DFT results

N_O at the (011) twin boundary in monoclinic HfO₂, substituting at O site lying 3.2 Å from the boundary plane, total charge -1, one solute atom per 1.13 nm² by DFT (r2SCAN) (remark: not checked against measurements; no finite-size charge correction; the two grains differ in potential) -> impurity segregation energy with respect to a substitutional lattice site in bulk HfO₂ (negative if bound) -0.45 eV